Q: What does r²SCAN give for Lu4B3C4 in P-1?
A: The volume-normalised absorption cross-section of a small spherical particle in water over 400–700 nm is 15 μm²/μm³ and the volume-normalised absorption cross-section of a small spherical particle in water over 700–1350 nm is 12 μm²/μm³.

Task: estimate the r2SCAN+rVV10 result for C12H8ClNO5S in P-1.
Answer: enthalpy of formation -0.20 eV atom⁻¹

Q: What does r²SCAN give for La2CoAgN in P4/mmm?
A: The bulk modulus B0 is 91 GPa.

Task: estimate the r²SCAN result for CuZnF6 in P-31c.
Answer: bulk modulus B0 54 GPa

Task: estimate the r²SCAN result for CuNiSe4 in P21/c.
Answer: electric field gradient Vzz at Cu -0.68 ×10²¹ V/m², (Vxx − Vyy)/Vzz at the Cu site 0.95, abs(CQ) for Cu 3.64 MHz, max. NQR freq. (Cu) 2.08 MHz, electric field gradient Vzz at Ni -0.86 ×10²¹ V/m² and (Vxx − Vyy)/Vzz at the Ni site 0.50

Task: estimate the r2SCAN+rVV10 result for Tl2BeCl4 in P21/m.
Answer: me* 0.52 m_e

Q: What does r²SCAN give for Pd3Zn4 in Immm?
A: The Bader volume averaged over Pd sites is 16.9 Å^3 and the Bader volume averaged over Zn sites is 11.7 Å^3.

Q: What does HSE give for LaMg2H7 in P41212?
A: The calculated minimum direct energy gap is 3.75 eV and the calculated band gap with SOC is 3.41 eV.

Q: What does r²SCAN give for SrY2PtO5 in P4/mbm?
A: The non-SOC r2SCAN band gap is 3.20 eV.

Task: estimate the r²SCAN result for Th2Ga in I4/mcm.
Answer: abs(CQ) for Ga 26.7 MHz and max. NQR freq. (Ga) 13.4 MHz

Q: What does r²SCAN give for CaLaPtGe2 in C2/m?
A: The elastic constant C44 is 50.4 GPa, the elastic constant C55 is 47.9 GPa, the elastic constant C66 is 36.9 GPa, the elastic constant C15 is 10.2 GPa, the elastic constant C25 is 1.0 GPa and the elastic constant C35 is 14.0 GPa.

Task: estimate the r²SCAN result for V6WCo in Pm-3.
Answer: cell volume per atom 13.3 Å³ per atom